Computed values

DFT (r2SCAN) gives a freestanding 1.11 nm (111) film of iridium (Ir) in Fm-3m (5 layers of atoms, upper face decorated with ordered hydrogen adatoms (7.8 nm⁻²), J ∥ [10-1], T = 300 K) (remark: not checked against measurements; for the clean film: its moments are unsure) a ballistic conductance normalised by that of the bare film for the same transport direction of 0.802.
RPBE on rescaled r2SCAN geometries predicts that a freestanding 0.84 nm (001) film of nickel monosilicide (NiSi) in Pnma (conduction along [010] at 300 K, slab of 12 atomic layers cleaved to leave Si 0.59 Å above the underlying Ni plane on each face, ordered array of 5.9 N adatoms per nm² on the upper face) (remark: not checked against measurements; for the clean film: a slightly lower magnetic state may exist) has a ballistic conductance normalised by that of the bare film for the same transport direction of 0.997.
PBEsol on rescaled r2SCAN geometries predicts that a free-standing 0.63 nm thick (100) film of Mo in Im-3m (4 atomic layers, with 10.1 H atoms/nm² adsorbed in an ordered layer on the top face, 300 K, current along [011]) (remark: not checked against measurements; for the clean film: functionals differ widely on its moments) has a ballistic conductance normalised by that of the bare film for the same transport direction of 0.852.
DFT (r2SCAN) gives a freestanding 1.1 nm (111) film of rhodium metal (Rh) in Fm-3m (5 layers of atoms, upper face decorated with ordered fluorine adatoms (8 nm⁻²), J ∥ [10-1], T = 300 K) (remark: not checked against measurements; for the clean film: magnetic here, unlike the bulk, perhaps spuriously; for the clean film: functionals differ widely on its moments) a ballistic conductance normalised by that of the bare film for the same transport direction of 0.844.